Calculated properties

Within DFT-r2SCAN, Na_{Ti} in LiNbO3-type magnesium titanate [R3c, no. 161] (1 in 8) is found to have a total magnetization of the cell of 3 μ_B and a largest atomic spin magnetic moment of 0.681 μ_B.
Within DFT-r2SCAN, the (11-20) surface plane of trigonal Hg2Se3Zn [P3m1, no. 156] (10.5 Å film) is found to have a surface energy σ of 0.2 J/m^2.
Within PET-OMat-S (machine-learned potential), a neutral S vacancy (site 2 of 3) in Zn6S5Se [C2] (36-atom cell, from the pure elements) is found to have an E_f of 3.6 eV.
The (110) surface plane of orthorhombic O3PtSr [Cmcm, no. 63] (6.1 Å film) was studied in HISS+SOC, where its calculated E_gap equals 2.4 eV.
Within PBE0, monoclinic Bi5SbTe9 [Cm, no. 8] is found to have a calculated E_gap of 1.2 eV.
Hf_{Ca} in orthorhombic Ca2Pt3RhSi4 [C222, no. 21] (1 in 6) was studied in DFT-PBEsol, where its density of electronic states g(E) within roughly 0.4 eV on either side of the Fermi level equals 0.394 states/eV per atom.
Within DFT-PBEsol, Hg2SiGeS2 [Pc] is found to have an average distance from Ge to its 3 nearest neighbors of 2.479 Å and an average distance from Si to its 3 nearest neighbors of 2.319 Å.
CaGe2O5 [Pbam] was studied in DFT-PBEsol, where its formation energy equals -2.2 eV per atom.